Computed values

Formula & Space group & Functional & Result \\
\hline
W2CuSn & Pm & r2SCAN & formation energy 0.1 eV/atom \\
Be₄P₂Te & P3m1, no. 156 & r2SCAN+rVV10 & shear modulus 60 GPa; Young's modulus 144 GPa \\